Simulation summary

We ran r²SCAN on YScMg$_{4}$Zn$_{2}$ (space group #115) and found that its reflectance at 450 nm is 53 %, its reflectance at 550 nm is 53 %, its reflectance at 633 nm is 54 % and its reflectance at 650 nm is 55 %.
When Y$_{5}$P$_{4}$O (space group #79) is calculated with r²SCAN, the reflectance at 450 nm is 31 %, the reflectance at 550 nm is 32 %, the reflectance at 633 nm is 31 % and the reflectance at 650 nm is 30 %.
We ran r²SCAN on Ba$_{2}$Hg$_{3}$Sn (space group #8) and found that its reflectance at 450 nm is 53 %, its reflectance at 550 nm is 52 %, its reflectance at 633 nm is 56 % and its reflectance at 650 nm is 56 %.
When Sr$_{3}$Pd$_{4}$Zn$_{2}$ (space group #12) is calculated with r²SCAN, the reflectance at 450 nm is 43 %, the reflectance at 550 nm is 49 %, the reflectance at 633 nm is 53 % and the reflectance at 650 nm is 54 %.